Crystal	Theory	Remark	ΔH_r at 298 K [eV]
reaction 31 Ni(CH2CHCH2)Cp(g) + 6 Si2Cl6(g) + 18 H2(g) → Ni31Si12(s) + 31 CpH(g) + 31 CH2CCH2(g) + 36 HCl(g)	ωB97M-V with measured sublimation enthalpies and rev-vdW-DF2's formation energy of the solid	this method missed its lab check	11.21
reaction 5 Al(C2H5)3(g) + TiCl4(g) → TiAl(s) + 4 Al(C2H5)2Cl(g) + 7/2 C2H4(g) + 7/2 C2H6(g)	ωB97M(2) with measured sublimation enthalpies and rev-vdW-DF2's formation energy of the solid	the same calculation in ωB97M-V missed its lab check	-1.08
the reaction 1/2 [RhCl(CO)2]2(g) + 4/3 SiH3CH3(g) → RhSi(s) + 1/3 SiHCl3(g) + 2 CO(g) + 11/6 H2(g) + 4/3 CH3(g)	ωB97M(2) with measured sublimation enthalpies and rev-vdW-DF2's formation energy of the solid	the same calculation in ωB97M-V missed its lab check	1.37
the reaction 2 NiCp2(g) + 2 SiHCl3(g) + 2 H2(g) → Ni2Si(s) + SiCl4(g) + 4 CpH(g) + 2 HCl(g)	ωB97M(2) with measured sublimation enthalpies and rev-vdW-DF2's formation energy of the solid	the same calculation in ωB97M-V missed its lab check	0.18